V3Mo3Au2 [R32] / DFT (LDA) / calculated band gap 0.00 eV
BaZnGa2Ge [I-4m2] / DFT (PBEsol) / resistivity times mean free path, ρλ (in the basal plane) 16.38 10⁻¹⁶ Ω m² / resistivity times mean free path, ρλ (along c) 34.12 10⁻¹⁶ Ω m² / Poisson's ratio (Hill average) 0.289 / longitudinal speed of sound in a polycrystal 3.802 km/s / transverse speed of sound in a polycrystal 2.070 km/s / elastic Debye temperature 247.2 K
CoAl3 [P4/mmm] / PET-OMat-S (machine-learned potential) / formation energy -0.27 eV per atom; vs lab value: CoAl3 (phase not stated): formation enthalpy = -36.4 kcal/mol (298 K)
Cs2Al2As2S [C2/m] / PBEsol0 / calculated smallest direct gap 3.116 eV